Within TM, Cs2PuBr3Cl3 in #1 (remark: doubtful: it includes the strain energy of another functional's geometry) is found to have a ΔE_f of -2.0 eV per atom.